First-principles data

K2NiF4-type MgRb2F4 (space group I4/mmm, tetragonal) (+3% uniaxial strain along [100], other dimensions held) was studied in PBEsol, where its softest optical mode frequency at q = 0 (negative if unstable) equals 76.00 cm-1.
monoclinic V3Ba2O9 (space group P21, monoclinic) (+1.5% uniaxial strain along [001]) was studied in PBEsol, where its magnetization M equals 0.1 Bohr magnetons per atom.
LaCu4Ag2 (space group I4/mmm) was studied in PBEsol, where its atomic volume equals 16 Å³ per atom.
orthorhombic Mo2S3Se (space group Imm2, orthorhombic) was studied in HSE06, where its density of states within about 0.4 eV of the Fermi energy equals 0.298 states/eV per atom.
HfTiVN3 (space group P3m1) (-1.6% biaxial strain in the (0001) plane) was studied in PBEsol+DMFT, where its largest long-lived d-shell local moment in the paramagnetic state equals 1.186 μB, its largest equal-time local magnetic moment of any d shell equals 2.087 μB and its effective mass enhancement equals 2.315.
Within r2SCAN, orthorhombic Y2La2O4TeSe (space group Amm2, orthorhombic) (+2% biaxial strain in the (001) plane) is found to have a longest Y–X distance (X = first-shell neighbor) of 2.259 Å and a (001) out-of-plane strain of -1.244 %.
MgLa2 (space group Cmcm) was studied in PBEsol (remark: without LO-TO splitting), where its highest phonon wavenumber at q = 0 (without LO–TO splitting) equals 194 cm-1.
Within r2SCAN, brookite TiO2 (space group Pbca) is found to have a theoretical smallest direct gap of 2.735 eV. In experiments on it, the band gap is 3.0 eV (brookite).
tetragonal Mn2La2O3Te2 (space group I4/mmm, tetragonal) (-2.4% biaxial strain in the (100) plane) was studied in HSE06, where its c equals 20.28 Å, its density ρ equals 6.526 g cm⁻³, its average nearest-neighbor distance equals 2.384 Å, its shortest La–neighbor distance in the first coordination shell equals 2.354 Å, its longest La–X distance (X = first-shell neighbor) equals 2.416 Å and its (100) out-of-plane strain equals 1.852 %.
trigonal InVSbF6 (space group P3, trigonal) (+1% biaxial strain in the (0001) plane) was studied in LDA, where its magnetization M equals 0.3 Bohr magnetons per atom.
Within PBEsol, tetragonal SnZnLi2Te4 (space group I-42m, tetragonal) is found to have a Debye temperature ΘD from the average sound velocity of 160.8 K.
orthorhombic Co2WTa3 (space group Fmm2, orthorhombic) (+1.5% biaxial strain in the (001) plane) was studied in HSE06, where its theoretical energy gap equals 0.0 eV.
Rb3K3TeS2Se3 (space group R3) (+0.75% uniaxial strain along [1-100]) was studied in HSE06, where its theoretical energy gap equals 1.8 eV.
rhombohedral PtRhO2 (space group R-3m, rhombohedral) was studied in r²SCAN+rVV10, where its density of states within about 0.4 eV of the Fermi energy equals 0.147 states/eV per atom.
Within optB88-vdW, monoclinic WKCsO2F4 (space group Cm, monoclinic) is found to have an atomic volume of 17 Å³ per atom.
rhombohedral Zr3N4 (space group R-3m, rhombohedral) (-1.6% biaxial strain in the (0001) plane) was studied in DD-RSH-CAM, where its theoretical smallest direct gap equals 2.252 eV. In the lab, unstrained Zr3N4 (cubic (c-Zr3N4), I-43d) shows a band gap of 1.6 eV.